DFT results

According to r2SCAN, an O atom (bonded to 3 Ga; 3.35 Å from the defect) at interstitial H (charge -1; as H on metal; nearest metals In at 1.8 Å, Zn at 2.0 Å, Ga at 2.9 Å, Ga at 3.0 Å and Ga at 3.2 Å) in amorphous InGaZnO4 (remark: such values missed their lab check; a learned potential made the glass; usually not the lowest form at this charge; includes a lasting rearrangement of the glass) has a ¹⁷O quadrupole coupling constant (C_Q) of 3.96 MHz and an asymmetry η_Q of the quadrupole coupling tensor of 0.50.